Calculated properties

Q: What does r²SCAN give for (O₂)_i in a-InGaO (In:Ga = 1:5) (adjacent to a void, where the charge 0 state is a triplet O₂ molecule with no metal bound to either O, Fermi energy at the conduction band edge, relative to gaseous O₂) (remark: a learned potential made the glass; not checked against measurements, and a related check on crystals missed; without dispersion; one site in one model; includes a lasting rearrangement of the glass)?
A: The formation energy (charge -2) is -0.80 eV.

Q: What does PBEsol ΔSCF on r2SCAN+rVV10 geometries give for a surface O atom (bonded to H and Si, and to Al of the adsorbate; donating an H bond to O; level with the adsorbate-free surface's top heavy atom) beside the adsorbed product of the step O-AlMe(OiPr)* + O3 → O-Al(OiPr)(OOOMe)* (earlier: AlMe2(OiPr) monomer binds at O-H and loses Me as CH4) on OH-terminated α-cristobalite SiO₂(101) bearing 4.9 single Si–OH groups per square nanometer (adsorbate coverage of 0.61 per nm²) (remark: its lab check passed, but had no case like this; the product may have lower forms)?
A: The core-level O 1s binding energy (from the vacuum level of the adsorbate-free surface, calibrated to one measured line) is 539.53 eV and the core-level O 1s binding-energy shift (relative to the substrate's own line) is 1.59 eV.

Q: What does DD-RSH-CAM give for interstitial Fe in InAl7N8 (Cm) (an ordered alloy) (remark: a lower state may be missing; this method missed its lab check)?
A: The highest stable charge is 3 e and the lowest stable charge is 0.00 e.

Task: estimate the PBE0-D3(BJ)//ωB97X-D3(BJ) result for the gas-phase ion-pair formation e⁻ + SiEt(OMe) → Si(OMe)⁺ + C2H5⁻ + e⁻ (remark: not checked against measurements).
Answer: thermochemical threshold energy at 0 K 9.58 eV

Task: estimate the r2SCAN+rVV10 result for the etch step *RuF4 + *F → RuF5(g) (the Ru is an adatom, and takes F from the terrace) on Ru(0001) with 8.9×10¹⁴ F/cm² on its terrace (periodic surface cell, 1.01 nm² in area) (remark: not checked against measurements; its electronic state is in doubt; the open-shell product is less sure).
Answer: desorption energy of the gaseous product (from its lowest adsorbed form found) 3.87 eV

Task: estimate the LAK on r2SCAN geometries result for an O atom (bonded to 1 In, 1 Ga and 1 Zn; 1.63 Å from the defect) at interstitial H (charge +1; as a hydroxyl; nearest metals Zn at 2.4 Å, Zn at 2.5 Å, In at 2.5 Å, Zn at 2.5 Å and Ga at 2.6 Å) in In-Ga-Zn oxide (amorphous, 5:1:6 metal atomic ratio) (remark: such values missed their lab check; a learned potential made the glass).
Answer: quadrupole coupling C_Q of ¹⁷O 3.39 MHz

Q: What does r2SCAN molecular dynamics give for the recoil ejection of SiF3 from the surface of (111)-oriented Si slab with one Si-H bond per top atom, to which 5.2 HF per nm² is then added (one run with SiF₃ recoiling as a unit at an initial 6.271 eV along the outward normal, bound to the surface by 1 Si–Si bond, its Si starting 1.13 Å below the uppermost atom, 1.15 nm² supercell at 0 K)?
A: The rise of the SiF3 (at 146.8 fs) is 3.50 Å and the rise of the SiF3 (at 191.8 fs) is 4.00 Å.

Q: What does transition-state theory on optB88-vdW//r2SCAN+rVV10 give for the reaction MoF6 → MoF5* + F* at a full inhibitor layer of acetylacetone (enol) (bound by Hacac → C5H7O2* + ½ H2; 3.4 per nm²), less one molecule per cell, on pristine (100) surface of TiN (surface cell area 1.78 nm², p = 10 Pa) (remark: not checked against measurements; its electronic state is in doubt; other bonds change too; the product can fall back, so it assumes a further step that takes 1 s; with estimated vibrations)?
A: The log10 of the net rate per site in s⁻¹, ignoring competing reactions (250 °C) is 2.9, the log10 of the net rate per site in s⁻¹, ignoring competing reactions (400 °C) is 2.4 and the log10 of the net rate per site in s⁻¹, ignoring competing reactions (550 °C) is 2.2.

Q: What does CCSD(T)//ωB97X-D3(BJ) give for I atom loss from gaseous SnHI₂ to form SnHI (remark: not checked against measurements)?
A: The bond dissociation energy at 0 K is 1.29 eV.

Task: estimate the optB88-vdW//r2SCAN+rVV10 result for the reaction [C4H8O]* + Mo(PhEt)2 → [C4H8O]Mo(PhEt)* + PhEt (Mo(PhEt)2 = bis(ethylbenzene)molybdenum) at a full inhibitor layer of butanal (bound by butanal → C4H8O*; 0.9 per nm²) on a-Si₃N₄ surface bearing 4.3 NH₂ groups and 4.3 NH groups per nm² (1.16 nm² of surface per supercell) (remark: not checked against measurements; its edge-sharing tetrahedra may be unusually reactive; one patch of a glass that a learned potential made; the slab has a lower form).
Answer: reaction energy (from the separated reactants to the adsorbed products) -0.18 eV and reaction energy (from the separated reactants to the separated products) 0.92 eV

Task: estimate the r2SCAN+rVV10 result for the reaction P (adatom) + Si (top layer) → P (top layer) + Si (adatom) (incorporation of an adatom) on clean strained Si(001)-(2×1), ε∥ = −3.0% (slab model with a 2.22 nm² lateral cell) (remark: not checked against measurements).
Answer: incorporation energy (negative if favourable) -0.50 eV

Q: What does r2SCAN+rVV10 give for one Mo atom on free-standing monolayer 1H-WS2 with a vacancy of one W and three of its S neighbours (cut from the upper face) (at the transition state for passing through) (remark: the top is a crossing of two electronic states)?
A: The height above the sheet's mid-plane is 0.21 Å, the Bader charge of Mo is 0.96 e, the shortest Mo-S distance is 2.37 Å, the shortest Mo-W distance is 2.67 Å and the deformation energy of the sheet is 1.35 eV.